We ran ωB97M-V//r2SCAN+rVV10 on the ligand transfer F* + SiHCl(CH3)2 → H* + SiFCl(CH3)2, which hands H to a top Al atom (originally bonded to 4 F and 2 O) on amorphous-phase AlOF (surface unit cell of 1.39 nm²) (remark: r2SCAN+rVV10 missed its lab check on barriers; a lower path may exist; one site of one small amorphous model; the barrier may be largely the molecule's release from another site; the starting site has a lower form) and found that its activation energy Ea, referenced to the adsorbed state is 1.86 eV, its ETS relative to the separated reactants is 0.96 eV and its transition-state energy relative to the adsorbed products is 0.39 eV.